Calculated properties

Q: What does HSE06 hybrid DFT give for BeAg2GeO4 (I-4)?
A: The computed smallest direct gap is 2.518 eV and the hole mass (harmonic mean over directions) is 2.567 m_e.

Task: estimate the HSE06+BSE result for tetragonal SiS2 (I-42d, No. 122).
Answer: refractive index at 589 nm with excitons 2.511